Relaxed structures from a DFT study of these cases:
- an O vacancy with added S near the interface of monoclinic HfO2(001) on amorphous SiO2
- an O vacancy near the interface of monoclinic HfO2(001) on amorphous SiO2

They can include metastable forms and reference structures, such as a clean host or a free molecule. Learned potentials proposed many of the starting structures, and made any amorphous part.

A periodic cell (Hf50O177SSi39, charge +2), relaxed in r2SCAN:
267
Lattice="11.4649 0 0 0.1224 11.5557 0 0 0 26.6217" pbc="T T T"
O 10.517 1.835 0.111
O 0.542 4.072 0.056
O 2.934 8.625 0.102
O 7.983 8.829 0.09
O 3.481 11.323 0.075
O 1.205 6.728 0.231
O 6.23 4.139 0.288
O 2.838 2.301 0.495
O 9.683 5.324 0.495
O 0.645 9.317 0.519
O 7.506 0.277 0.587
Hf 5.742 11.41 0.616
O 5.508 7.017 0.76
Hf 3.599 6.779 0.985
Hf 10.049 9.02 0.964
Hf 0.826 2.241 1.202
Hf 7.827 4.504 1.231
Hf 4.782 3.182 1.322
Hf 9.174 0.785 1.386
Hf 2.467 10.109 1.534
Hf 0.173 5.583 1.565
Hf 6.878 8.009 1.653
O 1.248 0.323 1.77
O 8.384 2.705 1.826
O 3.7 4.892 1.772
O 5.916 9.757 1.881
O 10.692 7.365 2.009
O 5.536 1.472 2.328
O 7.809 6.192 2.449
O 10.194 10.706 2.41
O 0.976 3.788 2.535
O 3.355 8.383 2.58
O 10.878 1.761 2.741
O 8.673 8.69 2.728
O 6.373 4.046 2.82
O 1.752 6.289 2.806
O 3.91 10.989 2.78
O 3.606 2.86 3.213
O 10.355 5.116 3.206
O 8.179 0.562 3.261
O 1.307 9.755 3.273
O 5.951 7.611 3.487
Hf 0.287 0.02 3.638
Hf 7.222 2.318 3.657
Hf 2.709 4.633 3.662
Hf 9.565 6.992 3.697
Hf 4.914 9.383 3.727
Hf 4.051 1.078 3.997
Hf 10.934 3.373 4.125
Hf 6.395 5.721 4.138
Hf 1.843 7.953 4.107
Hf 8.752 10.33 4.082
O 2.013 0.821 4.403
O 4.398 5.426 4.469
O 6.739 10.05 4.475
O 8.935 3.005 4.551
O 11.298 7.575 4.576
O 5.939 1.351 5.03
O 1.381 3.663 5.089
O 8.286 5.961 5.102
O 10.625 10.578 5.052
O 3.721 8.286 5.154
O 11.229 1.502 5.352
O 6.69 3.824 5.387
O 2.142 6.117 5.398
O 9.033 8.428 5.398
O 4.454 10.757 5.35
O 3.682 2.086 5.904
O 10.571 4.477 5.891
O 1.449 9.005 5.926
O 8.368 11.398 5.912
O 6.031 6.664 6.034
Hf 1.684 1.773 6.249
Hf 8.577 4.098 6.321
Hf 4.008 6.428 6.332
Hf 10.942 8.671 6.333
Hf 6.375 11.013 6.268
Hf 9.993 0.455 6.707
Hf 5.412 2.798 6.68
Hf 0.849 5.101 6.718
Hf 3.186 9.705 6.718
Hf 7.765 7.4 6.761
O 2.194 11.48 7.024
O 4.459 4.592 7.104
O 6.837 9.205 7.131
O 9.18 2.346 7.27
O 11.445 6.918 7.262
O 10.964 10.327 7.637
O 6.353 1.121 7.673
O 1.737 3.412 7.696
O 8.647 5.72 7.729
O 4.072 8.022 7.76
O 4.887 10.593 7.928
O 0.187 1.338 7.982
O 7.122 3.67 7.989
O 2.521 5.984 8.03
O 9.447 8.215 8.107
O 8.88 0.118 8.527
O 4.404 2.509 8.54
O 11.152 4.71 8.493
O 2.091 9.368 8.548
O 6.727 7.106 8.658
Hf 8.019 1.931 8.923
Hf 3.463 4.301 8.908
Hf 5.74 8.876 8.93
Hf 1.193 11.181 8.874
Hf 10.364 6.542 9.038
Hf 4.871 0.671 9.241
Hf 0.297 2.967 9.305
Hf 7.232 5.282 9.354
Hf 2.574 7.605 9.427
Hf 9.416 9.871 9.368
O 2.856 0.37 9.588
O 5.218 5.013 9.811
O 7.426 9.563 9.811
O 0.577 7.171 10.035
O 2.131 3.275 10.238
O 11.244 10.38 10.18
O 6.731 0.928 10.287
O 9.768 2.178 10.256
O 9.068 5.492 10.316
O 4.475 7.842 10.377
O 7.494 3.435 10.534
O 0.671 1.163 10.585
O 2.941 5.674 10.597
O 5.149 10.326 10.552
O 11.352 4.226 10.992
O 9.799 8.106 10.956
O 4.514 1.662 11.061
O 8.955 11.005 11.147
O 2.131 8.829 11.154
Hf 2.566 1.337 11.402
Hf 10.477 0.395 11.538
Hf 4.878 6.042 11.547
O 6.851 6.32 11.514
Hf 9.365 3.84 11.578
Hf 7.022 10.548 11.652
Hf 6.322 2.299 11.836
Hf 0.257 8.276 11.82
Hf 1.654 4.635 11.867
Hf 3.833 9.594 11.933
O 2.722 11.185 12.296
O 5.274 4.04 12.423
Hf 8.444 7.244 12.491
O 1.538 6.692 12.612
O 7.452 8.924 12.555
O 11.329 10.358 12.615
O 2.724 3.015 12.729
O 7.188 0.637 12.975
O 8.054 2.87 12.961
O 4.014 7.748 12.966
O 9.284 5.217 13.055
O 5.228 10.719 13.135
O 3.478 5.323 13.219
O 10.635 7.192 13.331
O 9.785 0.923 13.408
S 11.05 2.877 13.516
Si 4.124 3.465 13.492
O 0.331 4.596 13.522
O 5.018 1.934 13.554
Si 2.85 6.787 13.584
Si 8.33 1.498 13.821
Si 10.558 5.668 13.977
O 1.205 9.003 14.027
Si 4.906 0.386 14.203
Si 0.204 10.336 14.183
O 8.136 7.056 14.468
O 3.407 0.427 14.767
O 3.927 3.659 15.048
O 10.356 9.969 15.019
O 1.045 11.447 14.982
O 2.498 7.098 15.132
O 8 1.666 15.39
O 5.859 0.289 15.489
Si 1.784 8.504 15.507
O 10.568 5.406 15.559
Si 2.485 11.28 15.745
O 2.806 9.682 15.911
Si 8.104 7.217 16.063
Si 6.69 1.385 16.353
O 0.487 8.483 16.446
O 6.639 7.659 16.527
Si 10.478 9.23 16.467
O 5.835 2.748 16.593
Si 4.438 3.585 16.573
O 9.199 8.303 16.583
O 8.522 5.896 16.939
O 4.586 5.13 16.994
Si 10.062 5.444 17.134
O 2.405 0.384 17.181
O 3.264 2.885 17.424
O 4.329 7.743 17.59
O 10.506 10.318 17.63
O 7.053 0.736 17.774
O 11.079 6.495 17.841
Si 5.86 8.299 17.78
O 6.175 9.88 17.784
O 2.278 6.073 17.956
Si 3.887 6.213 17.981
O 10.133 4.156 18.14
Si 2.714 1.589 18.212
Si 6.954 10.97 18.713
Si 0.916 6.322 18.806
O 1.309 1.876 18.924
O 3.871 1.151 19.225
O 6.356 7.768 19.232
O 8.428 10.541 19.236
Si 10.046 10.553 19.167
O 4.517 5.884 19.431
O 10.608 0.379 19.616
O 1.152 7.66 19.649
Si 10.637 4.214 19.726
O 0.566 5.054 19.747
O 5.992 11.212 19.987
Si 0.257 1.449 20.082
Si 5.846 6.516 20.113
O 10.647 9.364 20.083
O 7.068 5.478 20.226
O 10.884 2.78 20.398
Si 4.713 0.658 20.51
O 1.752 10.059 20.49
Si 0.645 8.862 20.574
O 9.55 4.935 20.673
O 5.525 1.891 21.151
O 1.113 0.907 21.354
Si 8.113 5.014 21.376
O 3.754 11.523 21.519
O 5.371 6.926 21.607
Si 2.172 11.155 21.63
O 7.583 3.558 21.923
O 5.09 4.283 21.997
O 0.544 8.386 22.117
Si 6.068 3.005 22.171
O 8.17 6.139 22.568
Si 4.968 5.761 22.653
O 1.778 10.501 23.076
O 3.488 5.892 23.218
Si 0.781 9.252 23.457
O 5.953 2.334 23.658
O 5.977 5.833 23.917
Si 7.394 6.577 23.936
O 10.829 9.767 24.011
O 7.16 8.149 24.217
O 10.167 0.671 24.323
O 11.174 2.992 24.424
O 1.766 4.513 24.393
O 3.508 1.403 24.549
O 8.323 10.397 24.492
Si 3.235 5.106 24.613
O 1.382 8.318 24.621
O 10.814 5.546 24.744
Si 4.823 2.365 24.795
Si 9.848 10.744 24.81
O 4.23 3.853 24.91
Si 0.349 4.333 25.06
Si 11.096 1.609 25.202
O 8.226 6.012 25.213
Si 7.317 9.383 25.261
O 1.142 1.102 25.686
Si 9.741 6.231 25.734
O 5.984 10.17 25.695
O 3.448 6.105 25.808
Si 2.782 1.091 25.96
O 10.186 7.738 26.005
Si 1.429 8.2 26.216
O 5.277 1.799 26.274
O 10.009 10.768 26.435

A periodic cell (Hf50O177SSi39, charge +1, net moment 1 μB), relaxed in r2SCAN:
267
Lattice="11.4649 0 0 0.1224 11.5557 0 0 0 26.6217" pbc="T T T"
O 10.493 1.825 0.098
O 0.514 4.069 0.05
O 2.895 8.63 0.093
O 7.948 8.823 0.089
O 3.453 11.318 0.075
O 1.182 6.721 0.223
O 6.189 4.15 0.29
O 2.799 2.294 0.505
O 9.648 5.31 0.496
O 0.605 9.309 0.516
O 7.466 0.256 0.607
Hf 5.697 11.399 0.656
O 5.474 7.009 0.754
Hf 3.564 6.777 0.965
Hf 10.011 9.013 0.964
Hf 0.792 2.234 1.202
Hf 7.791 4.492 1.231
Hf 9.14 0.779 1.387
Hf 4.753 3.187 1.355
Hf 2.431 10.102 1.536
Hf 0.144 5.577 1.568
Hf 6.847 7.989 1.657
O 1.208 0.312 1.76
O 8.339 2.69 1.81
O 3.647 4.892 1.754
O 5.888 9.735 1.885
O 10.655 7.355 1.999
O 5.504 1.457 2.351
O 7.776 6.174 2.45
O 10.158 10.694 2.401
O 0.943 3.777 2.532
O 3.322 8.367 2.57
O 10.84 1.754 2.729
O 8.639 8.678 2.717
O 6.329 4.032 2.816
O 1.71 6.279 2.807
O 3.888 10.978 2.764
O 3.584 2.861 3.225
O 10.337 5.114 3.213
O 8.16 0.559 3.272
O 1.28 9.746 3.272
O 5.921 7.593 3.488
Hf 0.25 0.013 3.635
Hf 7.183 2.305 3.667
Hf 2.665 4.627 3.673
Hf 9.53 6.982 3.697
Hf 4.879 9.365 3.728
Hf 4.016 1.065 4.006
Hf 10.898 3.362 4.13
Hf 6.359 5.702 4.149
Hf 1.811 7.94 4.111
Hf 8.713 10.314 4.081
O 1.976 0.817 4.384
O 8.896 3.029 4.515
O 4.361 5.413 4.464
O 6.701 10.035 4.463
O 11.265 7.565 4.562
O 5.909 1.33 5.032
O 10.591 10.563 5.04
O 1.347 3.65 5.083
O 8.256 5.946 5.099
O 3.693 8.262 5.152
O 11.189 1.484 5.325
O 4.418 10.739 5.339
O 6.646 3.804 5.379
O 2.105 6.099 5.401
O 8.995 8.409 5.377
O 3.645 2.057 5.905
O 10.541 4.428 5.926
O 1.416 8.981 5.918
O 8.329 11.345 5.915
O 6.002 6.628 6.042
Hf 1.639 1.766 6.249
Hf 8.532 4.081 6.323
Hf 10.904 8.652 6.325
Hf 6.334 10.989 6.274
Hf 3.974 6.389 6.35
Hf 9.955 0.439 6.693
Hf 5.37 2.773 6.694
Hf 0.816 5.091 6.748
Hf 3.164 9.667 6.718
Hf 7.739 7.379 6.764
O 2.168 11.452 6.991
O 4.414 4.557 7.107
O 6.798 9.178 7.125
O 9.069 2.284 7.174
O 11.386 6.901 7.248
O 10.935 10.31 7.626
O 6.29 1.078 7.665
O 1.702 3.393 7.682
O 8.62 5.699 7.734
O 4.065 7.985 7.763
O 0.157 1.324 7.929
O 4.843 10.554 7.925
O 7.084 3.653 7.979
O 2.495 5.954 8.025
O 9.406 8.224 8.062
O 8.87 0.099 8.529
O 4.373 2.481 8.546
O 2.073 9.333 8.515
O 11.17 4.732 8.57
O 6.72 7.09 8.669
Hf 1.173 11.153 8.818
Hf 7.985 1.911 8.909
Hf 3.394 4.255 8.937
Hf 5.723 8.856 8.944
Hf 10.31 6.558 9.056
Hf 4.816 0.631 9.252
Hf 0.218 2.939 9.319
Hf 7.168 5.254 9.367
Hf 2.564 7.573 9.435
Hf 9.403 9.853 9.353
O 2.8 0.351 9.563
O 5.17 4.974 9.805
O 7.435 9.563 9.803
O 9.706 2.382 9.974
O 0.59 7.1 9.976
O 2.071 3.229 10.244
O 11.301 10.201 10.157
O 6.69 0.878 10.292
O 9.028 5.423 10.321
O 4.482 7.799 10.387
O 0.579 1.073 10.507
O 7.392 3.372 10.528
O 5.166 10.28 10.541
O 2.917 5.634 10.616
O 9.785 7.963 10.819
O 4.424 1.639 11.051
O 2.154 8.805 11.116
O 11.3 3.995 11.162
O 9.018 10.998 11.187
Hf 2.462 1.292 11.416
Hf 9.267 3.779 11.529
O 6.815 6.216 11.499
Hf 10.712 0.032 11.638
Hf 4.817 5.972 11.579
Hf 7.083 10.527 11.664
Hf 6.221 2.248 11.816
Hf 0.231 8.202 11.779
Hf 3.867 9.493 11.918
Hf 1.586 4.629 11.967
O 2.85 11.131 12.219
O 5.135 3.959 12.424
Hf 8.444 7.122 12.458
O 7.556 8.865 12.493
O 1.573 6.79 12.575
O 11.242 9.965 12.686
O 2.614 2.944 12.754
O 7.309 0.711 12.976
O 7.758 3.097 13.039
O 9.424 5.093 13.031
O 4.062 7.674 12.984
O 5.365 10.676 13.09
O 0.56 0.542 13.224
O 3.406 5.296 13.268
O 10.594 7.178 13.31
S 10.244 1.975 13.468
Si 4.021 3.355 13.506
O 4.921 1.822 13.559
O 0.515 4.777 13.617
Si 2.825 6.792 13.612
Si 8.183 1.769 13.895
Si 10.669 5.628 13.964
O 1.577 9.377 14.099
Si 4.913 0.266 14.207
Si 0.508 10.708 14.212
O 7.997 6.879 14.376
O 3.455 0.045 14.793
O 10.522 10.419 14.95
O 3.798 3.511 15.062
O 2.442 7.174 15.127
O 5.898 0.26 15.479
O 7.889 1.815 15.472
Si 1.819 8.624 15.546
O 10.482 5.386 15.55
O 1.197 11.4 15.6
Si 8.095 7.308 15.92
O 9.166 8.507 16.079
Si 2.708 11.151 16.073
Si 10.454 9.436 16.236
O 0.38 8.558 16.258
O 2.873 9.546 16.349
Si 6.602 1.386 16.403
O 6.643 7.758 16.428
Si 4.331 3.581 16.574
O 5.69 2.696 16.668
O 4.549 5.149 16.849
O 8.57 6.16 16.988
Si 10.062 5.557 17.116
O 3.088 0.379 17.37
O 3.167 3.011 17.53
O 4.388 7.703 17.625
O 10.328 10.283 17.589
O 7.009 0.732 17.808
O 11.154 6.553 17.789
Si 5.907 8.271 17.76
O 6.162 9.856 17.827
Si 3.933 6.178 17.943
O 2.328 6.073 17.981
O 10.054 4.28 18.145
Si 2.829 1.65 18.331
Si 6.893 10.97 18.747
O 1.291 1.621 18.787
Si 0.951 6.338 18.786
Si 9.967 10.505 19.14
O 6.462 7.662 19.167
O 4.64 5.739 19.333
O 8.351 10.54 19.316
O 3.867 1.562 19.548
O 10.547 0.32 19.609
Si 10.64 4.234 19.692
O 0.574 5.061 19.705
O 1.18 7.655 19.667
O 5.848 11.235 19.946
Si 0.233 1.377 19.991
Si 5.926 6.419 20.048
O 10.617 9.315 20.03
O 10.916 2.755 20.234
O 7.152 5.396 20.245
O 1.71 10.065 20.49
Si 4.705 0.72 20.637
Si 0.615 8.856 20.556
O 9.628 4.894 20.765
O 1.077 0.917 21.309
O 5.689 1.742 21.394
Si 8.177 4.997 21.434
O 5.38 6.84 21.521
Si 2.122 11.166 21.628
O 3.709 11.52 21.562
O 7.657 3.56 22.041
O 5.135 4.204 22.005
O 0.494 8.396 22.105
Si 6.157 2.98 22.297
Si 4.977 5.707 22.6
O 8.19 6.167 22.584
O 1.701 10.522 23.073
O 3.494 5.838 23.158
Si 0.721 9.258 23.448
O 6.028 2.41 23.821
O 5.968 5.83 23.876
Si 7.374 6.591 23.936
O 10.761 9.753 24.001
O 7.119 8.159 24.221
O 10.143 0.667 24.317
O 11.179 2.981 24.412
O 1.731 4.567 24.386
O 8.271 10.414 24.499
O 3.523 1.418 24.571
Si 3.215 5.131 24.593
O 1.333 8.328 24.613
O 10.76 5.525 24.74
Si 9.802 10.746 24.808
Si 4.817 2.399 24.867
O 4.182 3.872 24.948
Si 0.324 4.334 25.056
Si 11.082 1.6 25.193
O 8.182 6.019 25.226
Si 7.272 9.392 25.273
O 1.127 1.088 25.667
Si 9.703 6.221 25.739
O 5.94 10.173 25.713
O 3.433 6.171 25.752
Si 2.763 1.091 25.965
O 10.155 7.726 26.003
Si 1.391 8.198 26.208
O 5.24 1.809 26.341
O 9.971 10.764 26.43

A periodic cell (Hf50O177SSi39), relaxed in r2SCAN:
267
Lattice="11.4649 0 0 0.1224 11.5557 0 0 0 26.6217" pbc="T T T"
O 0.536 4.094 0.043
O 10.486 1.86 0.102
O 2.879 8.655 0.093
O 7.931 8.848 0.111
O 3.44 11.333 0.077
O 1.18 6.737 0.209
O 6.15 4.174 0.303
O 2.777 2.305 0.507
O 9.628 5.302 0.515
O 0.58 9.314 0.513
O 7.439 0.259 0.634
O 5.462 7.01 0.748
Hf 5.665 11.412 0.688
Hf 3.551 6.785 0.937
Hf 9.989 9.018 0.976
Hf 0.777 2.235 1.214
Hf 7.758 4.491 1.244
Hf 9.121 0.787 1.402
Hf 4.722 3.199 1.378
Hf 2.402 10.106 1.547
Hf 0.127 5.585 1.576
O 3.603 4.905 1.742
Hf 6.821 7.99 1.676
O 1.181 0.313 1.767
O 8.302 2.685 1.808
O 5.845 9.724 1.88
O 10.625 7.354 1.999
O 5.466 1.449 2.354
O 10.129 10.686 2.409
O 0.907 3.773 2.537
O 7.746 6.163 2.467
O 3.286 8.349 2.563
O 10.808 1.746 2.731
O 8.611 8.668 2.72
O 6.291 4.019 2.826
O 1.663 6.269 2.825
O 3.86 10.969 2.761
O 3.542 2.856 3.224
O 10.317 5.11 3.22
O 8.146 0.556 3.293
O 1.252 9.738 3.279
O 5.888 7.577 3.498
Hf 0.202 -0.001 3.649
Hf 7.143 2.291 3.685
Hf 2.614 4.617 3.692
Hf 9.487 6.965 3.708
Hf 4.829 9.344 3.741
Hf 3.975 1.052 4.015
Hf 10.853 3.35 4.145
Hf 1.77 7.927 4.128
Hf 8.665 10.294 4.099
Hf 6.316 5.682 4.175
O 1.935 0.79 4.386
O 6.649 10.034 4.44
O 8.851 3.038 4.5
O 4.318 5.384 4.469
O 11.223 7.55 4.559
O 5.864 1.305 5.025
O 1.307 3.626 5.095
O 8.222 5.918 5.125
O 10.55 10.537 5.053
O 3.647 8.237 5.156
O 11.141 1.456 5.324
O 4.362 10.715 5.335
O 6.604 3.772 5.396
O 2.061 6.068 5.416
O 8.941 8.374 5.367
O 3.594 2.028 5.897
O 10.494 4.377 5.948
O 1.362 8.941 5.936
O 8.278 11.266 5.944
O 5.954 6.563 6.06
Hf 1.591 1.712 6.262
Hf 10.845 8.608 6.336
Hf 6.271 10.939 6.289
Hf 8.482 4.038 6.355
Hf 3.924 6.339 6.378
Hf 9.9 0.404 6.712
Hf 5.316 2.734 6.708
Hf 3.109 9.635 6.743
Hf 0.772 5.046 6.779
Hf 7.697 7.325 6.789
O 2.108 11.411 7.007
O 8.95 2.213 7.115
O 4.362 4.515 7.133
O 6.689 9.085 7.064
O 11.317 6.841 7.23
O 6.222 1.034 7.643
O 1.661 3.328 7.704
O 10.877 10.254 7.656
O 8.575 5.622 7.796
O 4.004 7.929 7.762
O 0.103 1.279 7.921
O 4.781 10.505 7.912
O 7.005 3.608 8.029
O 9.349 8.17 8.017
O 2.449 5.885 8.056
O 8.864 0.085 8.548
O 4.285 2.422 8.524
O 2.037 9.29 8.544
O 11.131 4.665 8.58
O 6.672 7.011 8.697
Hf 7.886 1.846 8.911
Hf 5.653 8.786 8.93
Hf 1.083 11.094 8.864
Hf 3.337 4.188 8.982
Hf 10.225 6.492 9.045
Hf 4.713 0.589 9.278
Hf 0.227 2.863 9.317
Hf 9.379 9.797 9.358
Hf 7.067 5.185 9.463
Hf 2.513 7.529 9.47
O 2.696 0.281 9.589
O 7.391 9.541 9.651
O 9.668 2.474 9.813
O 5.083 4.873 9.86
O 0.534 7.01 9.908
O 6.611 0.834 10.22
O 11.304 10.028 10.214
O 2.032 3.151 10.306
O 4.441 7.721 10.392
O 0.431 0.934 10.53
O 8.934 5.429 10.482
O 5.123 10.208 10.488
O 7.398 3.269 10.61
O 2.813 5.589 10.695
O 9.686 7.89 10.697
O 4.317 1.581 11.041
O 11.27 3.982 11.146
O 2.102 8.648 11.187
O 8.988 10.878 11.162
Hf 9.336 3.616 11.414
Hf 2.32 1.137 11.496
O 6.672 6.076 11.548
Hf 7 10.47 11.55
Hf 4.659 5.836 11.699
Hf 0.15 8.037 11.717
Hf 10.825 11.244 11.844
Hf 6.104 2.175 11.874
Hf 3.928 9.37 11.948
Hf 1.566 4.509 12.076
O 3.029 11.031 12.213
Hf 8.328 7.051 12.306
O 7.523 8.759 12.322
O 4.824 3.823 12.424
O 6.716 0.52 12.818
O 2.459 2.789 12.843
O 1.371 6.787 12.82
O 11.007 9.559 12.774
O 10.334 6.522 12.947
O 4.013 7.545 12.994
O 0.768 0.483 13.071
S 9.599 1.687 13.064
O 5.435 10.251 13.132
O 7.045 3.185 13.41
O 3.209 5.29 13.361
O 4.692 1.569 13.567
Si 3.914 3.019 13.558
O 9.222 4.352 13.693
O 0.411 4.466 13.666
Si 2.729 6.802 13.703
Si 10.572 5.293 14.041
Si 5.467 0.109 14.081
Si 8.388 2.968 14.212
O 8.125 6.898 14.318
O 1.807 9.751 14.254
Si 1.067 11.232 14.45
O 3.741 3.415 15.075
O 11.062 10.98 15.126
O 2.486 7.385 15.192
O 4.448 11.13 15.167
O 6.554 0.575 15.257
O 1.886 0.452 15.518
O 9.264 8.969 15.493
O 10.618 5.416 15.64
Si 1.875 8.836 15.611
Si 8.323 7.648 15.724
O 8.2 2.559 15.766
O 0.355 8.699 16.131
Si 10.565 9.739 16.056
Si 3.272 11.224 16.216
O 6.888 8.02 16.344
Si 6.904 1.682 16.359
Si 4.391 3.643 16.517
O 5.759 2.799 16.634
O 4.59 5.241 16.645
O 2.769 9.714 16.638
O 8.977 6.777 16.958
Si 10.277 5.852 17.161
O 3.563 0.488 17.54
O 4.64 7.781 17.542
O 10.235 10.326 17.51
O 3.303 3.142 17.599
O 0.072 6.674 17.735
Si 6.137 8.413 17.707
O 7.198 0.928 17.768
Si 4.189 6.25 17.847
O 6.312 10.008 17.814
O 2.616 6.16 18.135
O 10.062 4.654 18.261
Si 3.049 1.762 18.395
O 1.481 1.594 18.723
Si 7.008 11.175 18.697
Si 1.207 6.432 18.851
O 5.039 5.715 19.119
O 6.682 7.77 19.116
Si 10.034 10.6 19.079
O 8.435 10.721 19.349
O 10.695 0.387 19.5
O 3.95 1.827 19.724
Si 10.762 4.388 19.732
O 1.352 7.753 19.741
O 0.715 5.181 19.755
Si 0.372 1.451 19.895
O 10.719 9.394 19.929
O 5.906 11.43 19.853
O 11.055 2.845 20.041
Si 6.168 6.491 19.971
O 7.416 5.526 20.28
Si 0.697 8.968 20.541
O 1.783 10.18 20.493
Si 4.8 0.846 20.68
O 9.823 4.901 20.949
O 1.156 1.032 21.271
O 5.444 6.848 21.394
O 5.847 1.745 21.51
Si 8.337 5.069 21.53
O 3.669 0.044 21.563
Si 2.192 11.278 21.628
O 5.21 4.226 21.936
O 7.74 3.656 22.122
O 0.503 8.534 22.091
Si 6.244 3.047 22.352
Si 5.025 5.738 22.5
O 8.304 6.248 22.667
O 3.541 5.86 23.073
O 1.734 10.633 23.07
Si 0.748 9.366 23.448
O 5.997 5.869 23.79
O 6.059 2.53 23.889
Si 7.39 6.634 23.966
O 10.788 9.844 24.017
O 7.104 8.193 24.25
O 10.102 0.73 24.342
O 1.708 4.715 24.347
O 11.246 3.002 24.404
Si 3.224 5.209 24.534
O 8.271 10.433 24.514
O 3.528 1.456 24.576
O 1.34 8.403 24.602
O 10.705 5.513 24.75
Si 9.793 10.797 24.829
Si 4.808 2.459 24.889
O 4.135 3.918 24.923
Si 0.337 4.378 25.054
Si 11.085 1.635 25.202
O 8.132 6.037 25.284
Si 7.262 9.428 25.3
O 1.119 1.082 25.664
O 3.457 6.257 25.685
O 5.928 10.21 25.719
Si 9.671 6.22 25.765
Si 2.758 1.106 25.964
O 10.129 7.728 26.005
Si 1.381 8.22 26.199
O 5.215 1.846 26.358
O 9.959 10.793 26.449
